Computed values

Q: What does LDA give for neutral Vac_Co (14-fold site) in intermetallic Ti5Co6Cu in C2/m, No. 12 (24-atom simulation cell)?
A: The electronic density of states near the Fermi level (within about 0.4 eV) is 0.884 states/eV per atom.

Q: What does BEEF-vdW give for the intermetallic Ir3Co(100) surface in Imm2, No. 44 (5.4 Å thick)?
A: The electronic density of states near the Fermi level (within about 0.2 eV) is 1.603 states/eV per atom, the spin polarization near the Fermi level is -11.93 % and the maximum site-projected spin moment is 1.778 Bohr magnetons.

Q: What does r²SCAN give for the intermetallic Ru2CuAl3(010) surface in Cmmm, No. 65 (6.2 Å thick)?
A: The work function φ is 4.8 eV.

Q: What does HSE06 give for the (111) facet of iron arsenide (Fe3As) in Pm-3m, No. 221 (8.3 Å thick) (remark: doubtful: it includes the strain energy of another functional's geometry)?
A: The E_surf is 1.3 J/m2.

Q: What does mBEEF give for the (001) surface of Pt2Pd4In in C2/m (12.5 Å film)?
A: The work function φ is 5.4 eV.

Task: estimate the PBEsol result for Pd_Cu in chalcopyrite copper gallium sulfide in I-42d, No. 122 (on 1 of 8 sublattice sites) (remark: doubtful).
Answer: total spin moment ms of the cell 0.148 Bohr magnetons and maximum site-projected spin moment 0.059 Bohr magnetons

Task: estimate the PBEsol result for MgPd2As in Pnma.
Answer: electronic density of states near the Fermi level (within about 0.4 eV) 0.327 states/eV per atom, arithmetic mean of the Voigt and Reuss shear moduli 37.91 GPa, Young's modulus E in the Hill approximation 102.9 GPa, Poisson's ratio νH in the Hill approximation 0.357, longitudinal sound speed in the polycrystalline material 4.637 km s⁻¹ and vt (polycrystal) 2.187 km s⁻¹

Q: What does PBEsol give for vanadium carbide (V3C) in Pnma, No. 62?
A: The V/N is 11 A^3/atom.

Task: estimate the WC result for intermetallic Pt3Au in P4/mmm, No. 123.
Answer: electronic density of states near the Fermi level (within about 0.4 eV) 1.245 states/eV per atom

Task: estimate the PBEsol result for Ge substituting for Ta in KTaO3 in Pm-3m (1 in 7).
Answer: calculated widest DOS gap near the Fermi level EF 2.542 eV and calculated energy of the lowest unoccupied state relative to the highest occupied state 0.000 eV
In the lab, undoped KTaO3 (cubic perovskite, Pm-3m) shows a band gap of 3.62 eV (286 K, second of two analyses of same data, Faraday effect).

Q: What does rVV10 give for a sheet of TaOI2 in C2/m (1 layer)?
A: The cleavage energy Ecl is 0.3 J/m2.

Q: What does PBEsol give for neutral Ir_Co (next to 4 Fe and 8 Ir) in intermetallic FeIr4Co3 in I4/mmm, No. 139 (32-atom supercell, referenced to the pure elements)?
A: The formation energy E_f is 0.2 eV.

Task: estimate the PBEsol result for a film, in (110) orientation, of intermetallic MgLaYAl (approximately 8 Å thick).
Answer: work function φ 3.5 eV

Q: What does LDA give for intermetallic BaPtGaSn2 in I4mm, No. 107?
A: The electronic density of states near the Fermi level (within about 0.4 eV) is 0.354 states/eV per atom.

Q: What does HSE06 give for cesium iron oxide (Cs4FeO3) in P-1, No. 2?
A: The calculated widest DOS gap near the Fermi level EF is 1.921 eV, the calculated energy of the lowest unoccupied state relative to the highest occupied state is 1.921 eV and the maximum site-projected spin moment is 3.407 Bohr magnetons.

Q: What does r²SCAN give for the (010) surface of LaTl5Te4 in C2/m (4.6 Å film)?
A: The electron affinity is 3.2 eV.